Computed values

Q: What does optB86b-vdW give for MgY3N (space group Pm-3m) ((001)-plane biaxial strain: +3%) (remark: doubtful: the average over energy may be far from the value at the Fermi level itself, and can even change the other way)?
A: The density of states within about 0.2 eV of the Fermi energy is 0.940 states/eV per atom.

Q: What does hybrid DFT (HSE06) give for ScZrTaO6 (space group P4_2nm) ((001)-plane biaxial strain: +1.2%)?
A: The lowest optical phonon frequency at Γ (imaginary shown as negative) is 63.63 cm^-1.

Task: estimate the DFT (PBEsol) result for cesium iodate (CsIO3) (space group Pmn2_1).
Answer: real refractive index (589 nm) 2.213, optical extinction coefficient at a wavelength of 589 nm 0.000 and real refractive index (193 nm) 1.927

Task: estimate the EV93 result for Hf2VSSe5 (space group P3m1).
Answer: magnetic moment per atom 0.12 μB/atom